DFT results

r²SCAN run on ordered Zr₀.₅Ti₀.₅O₂ [Cmm2, no. 35] finished: net moment = 0.00 μB/atom
r²SCAN run on K₂PtSe₂ [Immm, no. 71] finished: net moment = 0.00 μB/atom